First-principles data

We ran PBEsol ΔSCF on r²SCAN+rVV10 geometries on a surface Y atom (bonded to 5 O; 1.1 Å below the surface's top heavy atom; one of 3 alike) of fluorinated bixbyite Y2O3(111), with 3.1 bridging F per nm² (remark: its lab check passed, but had no case like this; less sure for a transition metal in a compound) and found that its Y 3d5/2 BE shift from the substrate signal is 0.06 eV.